DFT results

compound, space group, system, theory, remark, result
a-Ga2O3, -, "O atom (bonded to 4 Ga at 1.90 to 2.30 Å), non-defective cell, melt-quench realization 3", HSE06 on r2SCAN geometries, such values missed their lab check; a learned potential made the glass, ¹⁷O C_Q 3.97 MHz
organosilicate glass (SiCOH) with 25% of the bridging O atoms replaced by CH2 (Si32C16O48H32 supercell), -, "one Ne atom, min.-energy site, 1 cell, d(center–nearest atom) = 2.56 Å in pristine glass, min. contact d(Ne···H) = 2.60 Å", r2SCAN+rVV10, not checked against measurements; the glass is a bond-switching model, "ΔE_sol (free gas → dissolved state, negative if exothermic) -0.14 eV; vibrational zero-point contribution to the solution energy E_sol 0.01 eV"
low-density amorphous structure of InGaZnO4 at 5.24 grams per cubic centimetre, -, "O atom (neighbours Zn at 1.84 Å (which has 4 O), In at 2.09 Å (5 O), In at 2.14 Å (5 O); 2.79 Å from the defect) at an O vacancy (charge +2; the missing O was bonded to 1 Ga and 3 Zn; nearest metals Zn at 1.8 Å, Ga at 2.0 Å, Zn at 2.8 Å, Zn at 2.8 Å and In at 3.5 Å)", r²SCAN, such values missed their lab check; a learned potential made the glass; includes a lasting rearrangement of the glass, ¹⁷O C_Q -2.69 MHz; EFG asymmetry parameter η 0.57
gaseous HfCpMe⁻, -, "doublet, anion of: (cyclopentadienyl)(methyl)hafnium", ωB97X-D3(BJ), -, shortest centre–ligand Hf–C bond distance 2.260 Å; longest center-to-ligand Hf–C distance 2.622 Å; angle subtended at Hf by C and the cyclopentadienyl ring centre 173 degrees
(101) surface of α-cristobalite SiO2 with 4.9 NH2 groups per nm², -, "band of the scissor of NH2 bonded to Hf and Si (mixed with the scissor of NH2 bonded to Si; 2 modes per cell) at the reacting site after the step N-H* + HfCl4 → N-HfCl3* + HCl, cell area 1.6 nm²", HSE06-D3(BJ), such values missed their lab check in r2SCAN+rVV10; one of several forms of this termination; the product may have lower forms, intensity-weighted mean harmonic frequency 1573 1/cm
gas-phase DEA reaction FeOBr + e⁻ → FeO⁻ + Br, -, -, r2SCAN-D4//ωB97X-D3(BJ), not checked against measurements, thermochemical onset at 0 K 2.10 eV
gas-phase dissociative electron attachment e⁻ + Hf(OMe)4(AsH3) → Hf(OMe)3(AsH3) + OCH3⁻, -, -, r2SCAN-D4//ωB97X-D3(BJ), not checked against measurements, thermochemical onset at 0 K 3.39 eV
Cl on O's site in a stack of amorphous HfO2 between TiN(001) electrodes with 5.2 more O per nm², -, "2.3 Å from the electrode's outer plane at interface 1, at a site bonded to 1 Hf + 1 Ti, 8.6×10¹³ per cm²", LAK, one site in one model, number of electrons transferred from the defect to the electrode (Bader) 0.36; Bader charge on Cl -0.72 e
amorphous HfO2 with 6.7 OH per nm², -, "C atom (in C5H9O2; bonded to 4 C) of reacted tBuCOOH (split into C5H9O2 (on Hf) and H (on O)), coverage 0.84 per nm²", HSE06 ΔSCF on r2SCAN+rVV10 geometries, "not checked against measurements; one small patch, and a learned potential made the glass; other products may be lower", core-level C 1s binding-energy shift (relative to C bonded to 4 C in gaseous tBuCOOH) -1.02 eV
clean W(110), -, "full inhibitor layer of iodoethane (bound by EtI → C2H4* + I* + ½ H2), 1.48 nm² surface unit cell, packing density 2.7 molecules/nm²", RPBE//r2SCAN+rVV10, r2SCAN+rVV10 missed its lab check on layers' densities and losses; the first product reacted further, "reaction energy per molecule, averaged over the layer -1.44 eV; ΔE for re-adding the most weakly bound molecule to the layer -0.93 eV"
YAl3N4, Cm, "As on Al's site, an ordered alloy, on the 2a site with 4 N neighbours at a mean 1.96 Å", HSE, a charge may not be stable; the host's gap may be too narrow, transition level ε(3-/2-) measured from the VBM 3.52 eV; transition level ε(3-/2-) measured down from the CBM 0.22 eV; transition level ε(4-/3-) measured from the VBM 3.65 eV; transition level ε(4-/3-) measured down from the CBM 0.09 eV
N on O's site in amorphous In-Zn oxide (In:Zn = 2:1), -, "at an O site originally bonded to In at 2.13 Å, In at 2.17 Å, In at 2.18 Å, In at 2.24 Å", DD-PBE0, "a learned potential made the glass; not checked against measurements, and a related check on crystals missed; a single hole may be bound too weakly; one site in one model", transition level ε(0/1+) measured down from the CBM 0.16 eV; transition level ε(1-/0) measured down from the CBM 0.69 eV; transition level ε(0/1+) measured from the VBM 2.31 eV; transition level ε(1-/0) measured from the VBM 1.77 eV
gaseous Mn(CO)2⁻, -, "triplet, anion of: dicarbonylmanganese", ωB97M-V//ωB97X-D3(BJ), "the quintet is spin-contaminated, so the true gap may differ much; a ground state's spin is unsure; spin-contaminated", quintet-state electronic energy with respect to the triplet state -0.03 eV
Sb on Ga's site in free-standing monolayer GaS, -, -, dielectric-dependent range-separated hybrid r2SCAN, -, favoured charge state q for EF in the middle of the gap 0.00 e; maximum stable defect charge q_max 2 e; q_min (stable charge states) -2 e
single Zn_Si defect 0.4 Å beneath the Si-terminated TaSi2(10-12) surface, -, -, RPBE on rescaled rev-vdW-DF2 geometries, the same calculation in rev-vdW-DF2 missed its lab check on pure metals, "substitutional formation energy E_form (Zn supplied by solid zinc, Si removed to solid silicon) 0.60 eV; solute segregation energy (zero at the corresponding site 4.2 Å deep, negative where this site is more stable) -0.45 eV"
amorphous In-Ga-Zn oxide (In:Ga:Zn = 1:2:1), -, "O atom (neighbours Ga at 1.80 Å (which has 4 O), In at 2.05 Å (6 O), In at 2.26 Å (5 O)), defect-free, quenched sample 4, 1 eV broadening, energy scale calibrated to ZnO's measured peak", r2SCAN with a full core hole, not checked against measurements; a learned potential made the glass, oxygen K-edge photoabsorption cross section at peak 1 of 2 0.88 Mb; O K-edge XAS peak cross-section (peak 2 of 2) 1.04 Mb
gaseous AsCl2(NHMe), -, name: dichloro(methylamino)arsine, ωB97M-V//ωB97X-D3(BJ), the ion is at best metastable, energy change on structural relaxation of the cation after vertical ionization -0.77 eV
substitutional Ga atom in the top layer of Mo(111), -, -, rev-vdW-DF2, -, z(Ga) − z(top atoms of clean surface) 0.15 Å; off-site displacement of Ga 0.15 Å; nearest-neighbor Ga–Mo distance 2.66 Å; Bader charge of the gallium atom -0.21 e; largest shift in a host atom's position 0.07 Å
otherwise clean Si(001)-2×1 with in-plane strain ε∥ = −3.0%, -, "reaction SiH3* → SiH2* + H* (decomposition of an adsorbed fragment; the group's H moves to a surface Si atom that is three or more bonds from its site, and its Si atom bonds to a surface Si atom that is two bonds from its site) at the two atoms of one dimer (Si-SiH3 and Si-H), 2.22 nm² surface cell", r2SCAN+rVV10, -, ZPE contribution to the activation energy -0.07 eV
gaseous AlEt2Cl, -, name: chlorodiethylaluminium, r2SCAN-D4//ωB97X-D3(BJ), this method's mean absolute error is over its lab check's limit, VIE 8.89 eV
SiO2/Si(001) stack (structure 3), -, "Si atom (bonded to 2 O at 1.63 Å, 1 S at 2.12 Å and 1 Si at 2.31 Å; bonded to the added S; 0.1 Å into the Si from the interface) at a regular Si-Si bond with added S (charge 0; 1.5 Å into the Si from the interface) in a stack", HSE06 ΔSCF, atoms' shifts narrowly missed their lab check; one small model of the interface; the frozen core made Si's shifts 12% too large in test molecules, Si 2p core-level binding-energy shift ΔEB from the average peak position inside the pristine silicon 2.38 eV
wurtzite AlN with Sc on 16.7% of the cation sites, -, "(0001) film at +3% biaxial strain, one quasi-random Al40Sc8N48 cell", r²SCAN, not checked against measurements, vL along c at constant D 9.29 km/s
gaseous Si(allyl)H2, -, name: (allyl)dihydridosilicon, ωB97M-V//ωB97X-D3(BJ), not checked against measurements, adiabatic electron affinity including structural rearrangement of the anion 1.44 eV
tetragonal Ta4N5, I4/m, "Ta-site Co, Δμi ≤ 0 and vacancy E_f ≥ 0 as the only bounds on the rich limits, no limits from other compounds", optB86b-vdW on r2SCAN geometries, not checked against measurements, heat of solution of bulk cobalt at the Ta-rich limit 3.31 eV; heat of solution of bulk cobalt at the N-rich limit 0.76 eV
short-circuited capacitor of orthorhombic Pca2_1 HfO2(001) with TaN(001) electrodes, -, "8 cation planes thick, rock-salt TaN strained to fit the film, abrupt single-domain model, polarization counted from cubic fluorite, at the interface that the polarization points away from", r2SCAN+rVV10, not checked against measurements; the electrode is strained by up to 6.4%; an electrode reconstructed, areal density of contacts between oxygen in the film and tantalum in the electrode 7.6 per nm²; smallest interatomic separation between film-side O and electrode-side Ta 1.93 Å; average O(film)–Ta(electrode) contact distance 1.99 Å; areal density of contacts between hafnium in the film and nitrogen in the electrode 1.9 per nm²; smallest interatomic separation between film-side Hf and electrode-side N 2.48 Å; average Hf(film)–N(electrode) contact distance 2.48 Å
PSG with a 1:8 P:Si atomic ratio (modeled as Si32P4O74), -, "reaction Si-O + H2 → Si-H + H-O of one molecule with one Si-O bond, one bond chosen as representative, 1.63 Å long, coordination 4 O at the attacked Si and 2 Si at the leaving O, angle at that O 130°", rev-vdW-DF2 on r2SCAN+rVV10 geometries, the same calculation in r2SCAN+rVV10 missed its lab check on reaction energies; the glass is a bond-switching model, E(product) − E(empty glass) − E(free molecule) 1.31 eV
the aqueous oxidation of the Si-H bond of SiH(SiH3)2-H (a cluster model of silicon) by HO2⁻, -, "3 further explicit waters, etchant at 1 mol/L, multistep oxidation", ωB97M-V/SMD//B3LYP-D4, this method missed its lab check, "Eel(reactant complex) − Eel(separated reactants) -29.3 kJ mol⁻¹; ΔE‡_el (separated reactants → TS1, Si-O bond formation) -27.2 kJ mol⁻¹; electronic energy of the intermediate adduct with respect to the isolated reactants -34.7 kJ mol⁻¹; ΔEel(separated reactants → product complex) -463.8 kJ mol⁻¹"
Si dangling bond (two O neighbors and one Si neighbor) near the interface between SiO2 and Si0.75Ge0.25(110) pseudomorphically strained to Si, -, "1.4 Å into the amorphous SiO2 from interface 1, total charge +1, reaction: Si-H + H on an anion → bare Si + H2", r²SCAN, one path at one site in one model; only H's modes are counted; the same calculation in HSE06 missed its lab check, "ΔE_ZPE‡ (forward, H) -0.148 eV; ZPE correction to the forward barrier (D) -0.105 eV; zero-point energy correction to the reverse barrier for hydrogen -0.019 eV; zero-point shift of the backward barrier, ²H -0.014 eV; reaction ZPE change, products minus reactants, with ¹H -0.129 eV; change in reaction energy due to zero-point energy, deuterated -0.091 eV"
two-atom system of uncharged Ni and Mo in free space, -, lowest unrestricted SCF solution located, scalar-relativistic Hartree-Fock, unlike r2SCAN's, number of unpaired electrons (nα − nβ) at r = 1.4 Å 6; number of unpaired electrons (nα − nβ) at r = 1.5 Å 6
Pd5AlI2, I4/mmm, r2SCAN structure, HSE06 + Boltzmann transport with a constant relaxation time, "the same calculation in r2SCAN missed its lab check on Hall coefficients for a constant mean free path; without dispersion, so weakly bound layers or chains may lie too far apart; so anisotropic that a polycrystal's value can lie far from the mean", "low-field ordinary Hall constant at 295 K for a field applied along the a direction (positive if hole-like) 2.41 ×10⁻¹⁰ m³/C; 295 K low-field ordinary Hall coefficient (B along c, electrons negative, holes positive) 0.637 ×10⁻¹⁰ m³/C; ordinary RH at 295 K (low-field limit, directional average, negative if electron-like) 1.82 ×10⁻¹⁰ m³/C"
interstitial hydrogen in amorphous indium gallium zinc oxide (In:Ga:Zn = 1:1:4), -, S3 (156-atom structural model), HISS, "a learned potential made the glass; the activation energy is too high, to judge by measurements", "effective long-range hopping barrier with the deepest site as energy zero, charge +1 1.37 eV"
cubic yttrium oxide, Ia-3, "Y-site Si paired with a vacancy on the O sublattice, ground-state structure at each charge state q", HSE, an unsure charge correction; not checked against measurements, pressure coefficient of ε(+3/+2) − EV -23 meV/GPa; linear pressure coefficient of E_CBM − ε(+3/+2) 52 meV/GPa